Calculated properties

1. Na2Co(H2P2O7)2·4H2O (P2_1/m, #11): HSE06 hybrid DFT calculated VBM–CBM gap 5.15 eV